First-principles data

| compound | symmetry | system | functional | remark | result |
|---|---|---|---|---|---|
| Ge2SeTe | Pmc21 | - | DFT (LDA) | - | hole eff. mass (directional harmonic avg.) 0.429 m_e |
| tetragonal NiCs₂Br₅ | I4mm, tetragonal | - | DFT-PBEsol | doubtful: the gap is so narrow that the bands may be inverted | hole eff. mass (directional harmonic avg.) 1.306 m_e |
| gamma-palladous chloride | - | sheet, 2-layer stack | rVV10 | - | hole eff. mass (directional harmonic avg.) 1.405 m_e |
| monoclinic CuSe₂Cl | P2₁/c, monoclinic | sheet, 2-layer stack | rVV10 | - | hole eff. mass (directional harmonic avg.) 0.886 m_e |
| monoclinic Ga₂AlIn₂P₄As | Cm, monoclinic | - | DFT-PBEsol | - | hole eff. mass (directional harmonic avg.) 0.330 m_e; enthalpy of mixing ΔH_mix from the Imm2 end members In₂Al₃P₄As and In₂Ga₃P₄As -0.994 meV per atom |
| TeSe2 | C2 | sheet, 1 layer | DFT (LDA) | - | hole eff. mass (directional harmonic avg.) 1.325 m_e |
| monoclinic CrSeI | P2₁/m, monoclinic | - | TM | doubtful | hole eff. mass (directional harmonic avg.) 1.331 m_e |
| Fr2KCl3 | P-3m1 | - | SG4 | doubtful | hole eff. mass (directional harmonic avg.) 2.487 m_e |